Crystal	Space group	Case	Method	Remark	Result
YSi2	P6/mmm	+1.6% uniaxial strain along [0001]	PET-MAD-S 1.6 (machine-learned potential)	-	strain energy E_s 1.984 meV/atom; σ_uniaxial (tensile > 0) 2.025 GPa
RbK2H2F	I4/mmm	(001)-plane biaxial strain: +0.75%	PET-MAD-S 1.6 (machine-learned potential)	-	strain energy E_s 0.386 meV/atom; direction-averaged in-plane stress σ_ip (positive for tension) 0.367 GPa
MgCdS2	P-4m2	-3.6% biaxial strain in the (001) plane	BLYP	-	strain energy E_s 12.32 meV/atom; direction-averaged in-plane stress σ_ip (positive for tension) -2.120 GPa
InAl3P3Sb	Pmm2	+3% biaxial strain in the (001) plane	PBEsol	-	strain energy E_s 12.50 meV/atom; direction-averaged in-plane stress σ_ip (positive for tension) 2.808 GPa
LiCuGa2Se4	I-4	uniaxially strained by +1.5% along [110]	r²SCAN	-	strain energy E_s 1.018 meV/atom; σ_uniaxial (tensile > 0) 0.959 GPa
Mg4SnSe2Te3	R3m	+2% biaxial strain in the (0001) plane	BEEF-vdW	-	strain energy E_s 5.671 meV/atom; direction-averaged in-plane stress σ_ip (positive for tension) 1.700 GPa
Y2ScRh3Ni3In3	Imm2	(010)-plane biaxial strain: +0.5%	PET-OMAD-S (machine-learned potential)	-	strain energy E_s 0.495 meV/atom; direction-averaged in-plane stress σ_ip (positive for tension) 0.934 GPa
Li4SrSb2	R-3m	strained +3% in shear between [1-100] and [0001]	B1WC	-	strain energy E_s 1.311 meV/atom; shear stress 0.616 GPa
CsK2RbAu2P2	Pm	(001)-plane biaxial strain: +2%	r²SCAN	-	strain energy E_s 1.501 meV/atom; direction-averaged in-plane stress σ_ip (positive for tension) 0.370 GPa
Ag2AsS3	Imm2	-4.5% biaxial strain in the (100) plane	r²SCAN	doubtful	strain energy E_s 22.91 meV/atom
B33 NiTi	-	-1.5% biaxial strain in (001), no Poisson relaxation	MACE-MPA-0 (machine-learned potential)	-	strain energy E_s 5.637 meV/atom; direction-averaged in-plane stress σ_ip (positive for tension) -4.466 GPa
Cd4SSe3	Pm	(001)-plane biaxial strain: -0.8%	LDA	-	strain energy E_s 0.952 meV/atom; direction-averaged in-plane stress σ_ip (positive for tension) -0.614 GPa
Hf2PtS6	P-3m1	uniaxially strained by -1% along [11-20]	r2SCAN+D3(BJ)	-	strain energy E_s 1.041 meV/atom; σ_uniaxial (tensile > 0) -1.585 GPa
K2LiScI2Br4	I4/m	+1.5% biaxial strain in the (110) plane	PET-OMAD-S (machine-learned potential)	-	strain energy E_s 1.479 meV/atom; direction-averaged in-plane stress σ_ip (positive for tension) 0.495 GPa
In2AlN3	P3m1	-2% biaxial strain in the (0001) plane	PBEsol	-	strain energy E_s 10.91 meV/atom; direction-averaged in-plane stress σ_ip (positive for tension) -6.422 GPa
Sn2PbSi	P-6m2	uniaxially strained by -2% along [0001]	r²SCAN	-	strain energy E_s 3.307 meV/atom; σ_uniaxial (tensile > 0) -1.754 GPa
BeCdSe2	P-4m2	+1% biaxial strain in (001), no Poisson relaxation	r2SCAN+D3(BJ)	-	strain energy E_s 1.780 meV/atom; direction-averaged in-plane stress σ_ip (positive for tension) 1.328 GPa
MgZn4Se2Te3	R3m	uniaxially strained by +2% along [1-100]	PBEsol	-	strain energy E_s 1.989 meV/atom; σ_uniaxial (tensile > 0) 1.205 GPa
Sn2GeSi	Pmm2	-0.75% biaxial strain in the (001) plane	GFN1-xTB (tight binding)	-	strain energy E_s 0.786 meV/atom; direction-averaged in-plane stress σ_ip (positive for tension) -0.568 GPa
rutile GeO2	P42/mnm	+3% shear strain between [001] and [110]	SevenNet-l3i5+D3(BJ) (machine-learned potential)	-	strain energy E_s 3.674 meV/atom; shear stress 4.108 GPa
Ruddlesden-Popper Ba2ZrO4	I4/mmm	(001)-plane biaxial strain: -4.5%	PBEsol	-	strain energy E_s 59.86 meV/atom; direction-averaged in-plane stress σ_ip (positive for tension) -14.22 GPa
Ta4NiIr7	C2/m	-1% biaxial strain in the (001) plane	PET-OMat-S (machine-learned potential)	-	strain energy E_s 4.803 meV/atom; direction-averaged in-plane stress σ_ip (positive for tension) -5.177 GPa
YClBr2	C2/m	(001)-plane biaxial strain: +0.75%	LDA	-	strain energy E_s 0.391 meV/atom; direction-averaged in-plane stress σ_ip (positive for tension) 0.265 GPa
Mg3ZnO4	Pmmm	-2% uniaxial strain along [010]	rigid-ion Morse (force field)	-	strain energy E_s 3.119 meV/atom; σ_uniaxial (tensile > 0) -5.522 GPa
SiC	P3m1	uniaxially strained by +1.5% along [11-20]	PET-OMAD-S (machine-learned potential)	-	strain energy E_s 3.118 meV/atom; σ_uniaxial (tensile > 0) 6.388 GPa
Rb2Ca2SbBi	P4mm	uniaxially strained by -1.5% along [100]	r²SCAN	-	strain energy E_s 0.986 meV/atom; σ_uniaxial (tensile > 0) -0.500 GPa
Mg5ZnS2Te4	P3m1	+2.4% biaxial strain in the (0001) plane, other dimensions held	PET-MAD-S 1.6 (machine-learned potential)	-	strain energy E_s 9.667 meV/atom; direction-averaged in-plane stress σ_ip (positive for tension) 2.123 GPa
LiCdPTe4	I-4	-2.4% uniaxial strain along [110]	optB88-vdW	-	strain energy E_s 0.899 meV/atom; σ_uniaxial (tensile > 0) -0.347 GPa
GeC	P-6m2	(0001)-plane biaxial strain: -3%	GFN1-xTB (tight binding)	-	strain energy E_s 28.34 meV/atom; direction-averaged in-plane stress σ_ip (positive for tension) -12.64 GPa
Cu2HgGeS2Te2	C2	(010)-plane biaxial strain: -2%	PBEsol	-	strain energy E_s 4.093 meV/atom; direction-averaged in-plane stress σ_ip (positive for tension) -1.417 GPa
KRb3Sr4Bi4	I4mm	(001)-plane biaxial strain: +1.2%	PBEsol	-	strain energy E_s 0.813 meV/atom; direction-averaged in-plane stress σ_ip (positive for tension) 0.231 GPa
SnSiGe2	P3m1	(0001)-plane biaxial strain: +2%	PET-OMat-S (machine-learned potential)	-	strain energy E_s 8.252 meV/atom; direction-averaged in-plane stress σ_ip (positive for tension) 2.436 GPa